DFT results

According to DFT-HSE06, the (100) face of MnAl3 (P42/mnm, tetragonal) (6.2 Å film) has a density of states within about 0.2 eV of the Fermi level of 0.476 states/eV per atom, a spin polarisation near the Fermi level of -2.69 % and a largest spin moment on one atom of 4.229 μB.

At the vdW-DF2 level, La3Ag2Zn (P4/mmm) shows a density of states within about 0.2 eV of the Fermi level of 1.091 states/eV per atom.

At the DFT-r2SCAN level, a (110)-oriented slab of Ca5ZnIn4 (about 8 Å thick, with Cd for the outermost In) (remark: doubtful) shows a density of states within about 0.2 eV of the Fermi level of 0.699 states/eV per atom.

According to MS-B86bl, the (101) face of LuPb2 (I4/mmm, tetragonal) (7.3 Å film) has a density of states within about 0.2 eV of the Fermi level of 0.837 states/eV per atom.

At the DFT-HSE06 level, Ba2ZnAl2 (Immm, orthorhombic) shows a density of states within about 0.2 eV of the Fermi level of 0.713 states/eV per atom.

According to SOGGA, a nanosheet of ZrTe2 (zirconium ditelluride) (P63mc, hexagonal) (1 layer) has a density of states within about 0.2 eV of the Fermi level of 0.320 states/eV per atom.

According to HISS, TaPt2Pd (Pmmn, orthorhombic) has a density of states within about 0.2 eV of the Fermi level of 0.293 states/eV per atom.

At the DFT-HSE06 level, the (10-10) surface of SrCa2MgAu4 (R-3m) (4.3 Å film) shows a density of states within about 0.2 eV of the Fermi level of 0.431 states/eV per atom.

According to DFT-r2SCAN, the (010) face of HfPtSi (P21/m, monoclinic) (3.9 Å film) has a density of states within about 0.2 eV of the Fermi level of 0.418 states/eV per atom.

According to DFT-r2SCAN, the (010) surface of HfNb2MoC4 (C2/m) (7.9 Å film) has a density of states within about 0.2 eV of the Fermi level of 0.487 states/eV per atom.

At the HSEsol level, Cu2Zn3 (Fdd2) shows a density of states within about 0.2 eV of the Fermi level of 0.181 states/eV per atom.

According to HISS, LaScCu4 (P6/mmm, hexagonal) has a density of states within about 0.2 eV of the Fermi level of 0.541 states/eV per atom.

At the rVV10 level, a nanosheet of 1T-tantalum carbosulfide (P-3m1, trigonal) (3 layers) shows a density of states within about 0.2 eV of the Fermi level of 0.288 states/eV per atom.

At the DFT-PBEsol level, LaPdGa (P-62m, hexagonal) shows a density of states within about 0.2 eV of the Fermi level of 0.656 states/eV per atom, a shear modulus (Hill average) of 33.98 GPa, a Young's modulus (Hill average) of 90.44 GPa, an elastic constant C11 of 117.5 GPa, an elastic constant C12 of 58.80 GPa and an elastic constant C13 of 77.89 GPa.

According to DFT-PBEsol, the (110) face of CrCo5Ga4 (P4/mmm, tetragonal) (8.0 Å film) has a density of states within about 0.2 eV of the Fermi level of 0.903 states/eV per atom, a spin polarisation near the Fermi level of 36.19 % and a largest spin moment on one atom of 1.954 μB.

At the DFT-HSE06 level, the (100) face of Sc2ZrIn (I4/mmm, tetragonal) (10.9 Å film) shows a density of states within about 0.2 eV of the Fermi level of 1.111 states/eV per atom.

According to DFT-r2SCAN, the (11-20) face of ScZr2Rh4Zn (R-3m, rhombohedral) (6.7 Å film) has a density of states within about 0.2 eV of the Fermi level of 0.650 states/eV per atom.

According to r2SCAN+rVV10, RuNi4Al5 (C2/m) has a density of states within about 0.2 eV of the Fermi level of 0.467 states/eV per atom.

At the DFT-PBEsol level, a (110)-oriented slab of ordered W0.5Mo0.5Ge2 (about 9 Å thick) shows a density of states within about 0.2 eV of the Fermi level of 0.631 states/eV per atom.

According to HSE12s, the (100) face of LaAuAl (Imm2, orthorhombic) (4.6 Å film) has a density of states within about 0.2 eV of the Fermi level of 0.695 states/eV per atom.

According to DFT-r2SCAN, Y3Pd2Sn3 (P-62m, hexagonal) has a density of states within about 0.2 eV of the Fermi level of 0.491 states/eV per atom.

At the DFT-HSE06 level, Nb2VC2 (C2/m, monoclinic) shows a density of states within about 0.2 eV of the Fermi level of 0.292 states/eV per atom.

At the r2SCAN+rVV10 level, the (100) face of BaCoO3 (barium cobaltite) (Cmcm, orthorhombic) (8.5 Å film) shows a density of states within about 0.2 eV of the Fermi level of 0.179 states/eV per atom, a spin polarisation near the Fermi level of 47.38 % and a largest spin moment on one atom of 1.966 μB.

According to DFT (LDA), the (11-20) face of MgYRh4Sb2 (R-3m, rhombohedral) (11.1 Å film) has a density of states within about 0.2 eV of the Fermi level of 0.610 states/eV per atom.

According to DFT-r2SCAN, the (10-11) face of WRh3 (P63/mmc, hexagonal) (9.6 Å film) has a density of states within about 0.2 eV of the Fermi level of 0.966 states/eV per atom.

At the DFT-r2SCAN level, a (111)-oriented slab of Ir3Rh (about 9 Å thick, with Fe for the outermost Rh) (remark: doubtful) shows a density of states within about 0.2 eV of the Fermi level of 1.128 states/eV per atom.

According to DFT-r2SCAN, the (010) face of Fe2Co2Al7 (C2/m, monoclinic) (11.1 Å film) has a density of states within about 0.2 eV of the Fermi level of 0.405 states/eV per atom, a spin polarisation near the Fermi level of -23.49 % and a largest spin moment on one atom of 2.260 μB.

At the r2SCAN-L level, La2Pd6Al (R-3m, rhombohedral) shows a density of states within about 0.2 eV of the Fermi level of 0.338 states/eV per atom.

At the BLYP level, the (110) face of MnRh2Al3 (P4/mmm, tetragonal) (8.3 Å film) shows a density of states within about 0.2 eV of the Fermi level of 0.443 states/eV per atom, a spin polarisation near the Fermi level of -14.54 % and a largest spin moment on one atom of 2.883 μB.

According to DFT-HSE06, the (110) face of Ir4CoAl5 (P4/mmm, tetragonal) (4.2 Å film) has a density of states within about 0.2 eV of the Fermi level of 0.394 states/eV per atom, a spin polarisation near the Fermi level of 6.29 % and a largest spin moment on one atom of 1.728 μB.

At the DFT-PBEsol level, the (10-10) face of PtAl4Si (R-3m, rhombohedral) (3.7 Å film) shows a density of states within about 0.2 eV of the Fermi level of 0.417 states/eV per atom.

At the SCAN+rVV10 level, NbSnS2Se2 (C2/m) shows a density of states within about 0.2 eV of the Fermi level of 0.405 states/eV per atom.